beta-gallia, lead atom occupying a gallium lattice site, in its lowest form at each charge by HSE06 (remark: not checked against measurements) => relaxation volume (charge state -1, electron reservoir at the VBM) 20.0 Å3, defect relaxation volume in charge state -1 at E_F = E_CBM 12.5 Å3, dE_f/dε_∥ ((001) biaxial strain, tension positive, charge state -1, E_F = E_VBM) -355 meV/%, strain derivative of the defect formation energy under uniaxial tension along [100], charge state -1, Fermi level at the VBM -73 meV/%
OH-terminated amorphous TiO2 (4.1 OH nm⁻²), reaction O-H* + Ru(tmm)(CO)3 → O-Ru(CO)3(tmm·H)* (Ru(tmm)(CO)3 = tricarbonyl(trimethylenemethane)ruthenium) at a full inhibitor layer of butanethiol (bound by BuSH + OH* → C4H9S* + H2O; 2.7 per nm²), 1.46 nm² cell by rev-vdW-DF2//r²SCAN+rVV10 (remark: not checked against measurements; a surface atom is drawn up, over an unknown barrier; one patch of a glass that a learned potential made) => adsorbed-product state energy with respect to the isolated reactants -0.27 eV
freestanding ZrO2 membrane with (101) faces and 8 cation layers, derived from the polar oIII polymorph (Pca2_1), polar axis c, with 1 H2O taken up on each face and 1 × (H⁺ taken off on the positive face and H⁺ added on the negative face) per 37 Å² cell by r²SCAN+rVV10 (remark: not checked against measurements) => specific surface energy (mean of both faces, relative to the crystal and free H2O at 0 K) 1.02 J/m^2, ΔE vs. bulk m-phase (P21/c) and free H2O at 0 K 329.1 meV per cation, energy of the parent bulk crystal relative to the bulk monoclinic (P21/c) phase 34.8 meV per cation, total adsorption energy E_ads of H2O per cell, referenced to the clean film (negative = exothermic) -5.211 eV
gas-phase reaction Al(SiMe3)3 → Al(SiMe3)2 + SiMe3 by PBE0-D3(BJ) (remark: not checked against measurements) => bond-breaking enthalpy at 298 K 264.0 kJ/mol, ΔS(298 K, 1 bar) for the reaction 174 J/(mol K)
a free-standing (100) film of 16 cation layers cut from tetragonal (P42/nmc) HfO2, indexed on a 3.6 × 3.6 × 5.2 Å cell, bare by r²SCAN+rVV10 (remark: not checked against measurements) => average bond length in cation layer 1 from the surface (averaged over both surfaces) 2.101 Å, average bond length in cation layer 2 from the surface (averaged over both surfaces) 2.129 Å, average bond length in cation layer 3 from the surface (averaged over both surfaces) 2.103 Å, average bond length in cation layer 4 from the surface (averaged over both surfaces) 2.133 Å, average bond length in cation layer 5 from the surface (averaged over both surfaces) 2.119 Å, average bond length in cation layer 6 from the surface (averaged over both surfaces) 2.141 Å
the aqueous cleavage of the Si-Si bond of Si(SiH3)F2-SiH3 (a cluster model of silicon) by HF, 6 further explicit waters, etchant at 1 mol/L, associative path by r²SCAN-D4/SMD//B3LYP-D4 (remark: this method missed its lab check; in ωB97M-V/SMD it lies below a neighboring minimum, so is no barrier from that side) => free energy of the third transition state (2 hydrogen transfers) relative to the isolated reactants at 25 °C 56.0 kJ/mol
reaction (SiH3)2O(g) → SiH3(g) + SiH3O(g) by B2GP-PLYP-D3(BJ)//ωB97X-D3(BJ) (remark: not checked against measurements) => bond dissociation energy D_0 5.53 eV
clean NiAl(110), Ti atom (bonded to 4 Cl, and to Ni of the surface) of intact adsorbed TiCl4, coverage 1.08 per nm² by PBEsol ΔSCF on r²SCAN+rVV10 geometries (remark: not checked against measurements; less sure for a transition metal in a compound) => Ti 2p3/2 binding energy shift relative to Ti bonded to 4 Cl in gas-phase TiCl4, with the work function of the adsorbate-free surface added -4.76 eV
gas-phase dissociation Te(NHMe)2 → Te(NHMe) + NHMe by CCSD(T)//ωB97X-D3(BJ) (remark: not checked against measurements) => bond dissociation energy D_0 2.10 eV
TiO2 in the anatase structure with Ti-site substitution of 4 Sn per 8 f.u., one quasi-random cell, stress-free by PBEsol (remark: the same calculation in r2SCAN+rVV10 missed its lab check; these methods wrongly put other TiO2 phases below rutile) => total energy referenced to the rutile polymorph 66.4 meV per formula unit
clean (0001) surface of ruthenium, HfCl4 adsorbed on a full inhibitor layer of C6H6 (bound by C6H6 → C6H6*; 2.5 per nm²), 1.57 nm² cell by optB88-vdW//r²SCAN+rVV10 (remark: not checked against measurements) => molecular adsorption energy (negative if bound) -0.60 eV
amorphous SiO2 (4.1 OH/nm²), etch step (*O)3Si(OH) + HF(g) → (*O)3SiF + H2O(g) (HF replacing OH, with a neighbouring group of the surface as the proton's relay), at a site where one Si atom starts bonded to O at 1.60, O at 1.63, O at 1.64, O at 1.64 Å, 1.45 nm² cell by ωB97M-V//r²SCAN+rVV10 with a CCSD(T) cluster correction (remark: not checked against measurements; one patch of a glass that a learned potential made; one site of one small amorphous model; the surface is metastable, as it has a lower form) => E_ads of the reactant prior to reaction (more negative = stronger binding) -0.53 eV, energy of reaction between the separated reactants and the separated products -0.32 eV, E(adsorbed products) − E(separated reactants) -0.53 eV, ΔE_des of the gaseous product 0.22 eV
β-Si3N4(0001) (NH2: 6.0 nm⁻², NH: 6.0 nm⁻²), band of the wag of NH2 bonded to Hf and Si (one mode per cell) at the reacting site after the step N-H* + Hf(NEtMe)4 → N-Hf(NEtMe)3* + HNEtMe, 1.5 nm² cell by r²SCAN+rVV10 (remark: not checked against measurements; the product may have lower forms) => per-cell infrared absorption intensity for light polarized normal to the surface 30 km/mol
α-gallium(III) nitride, iron-nitrogen pair (Fe_Ga–N_i), charge -1, Cs symmetry, local vibrational mode: the highest of 3, mainly a stretch of N-N by RPBE at r²SCAN's lattice => harmonic wavenumber 1107 1/cm
amorphous SiO2 on monolayer MoS2, O atom (bonded to 2 Si at 1.62 to 1.63 Å with an angle of 132°; 7.5 Å into the amorphous SiO2 from the interface) in a stack by HSE06 ΔSCF on HSE06+D3(BJ) geometries (remark: atoms' shifts narrowly missed their lab check; one small model of the interface) => O 1s chemical shift from the average binding energy in the bulk-like region of the amorphous SiO2 0.14 eV
zinc-blende SiGe (space group F-43m), interstitial C, an ordered alloy, charge +1, spin 1/2, about C2v symmetry, nucleus: Si with 4 Ge at 2.38 to 2.40 Å, 5.39 Å from the atom with the most spin, mean of 4 alike by DD-PBE0 on HSE06 geometries (remark: sensitive to the k-mesh; rough, as it's sensitive to the k-mesh; the isotropic part lacks core polarization) => A_iso(²⁹Si) -7.14 MHz, ²⁹Si anisotropic HFCC A_aniso (A∥ = A_iso + 2A_aniso) -1.60 MHz